r²SCAN+rVV10 run on homoepitaxial W adatom on W(110) under 3% biaxial compressive strain finished: shortest adatom–W bond length at the global-minimum site = 2.45 Å, adsorption height at the most stable site, measured from the clean surface's topmost atom = 1.89 Å, Bader charge in the most favourable adsorption site = -0.17 e, unsigned Hirshfeld spin moment of the adatom in its ground-state adsorption site = 0.00 μB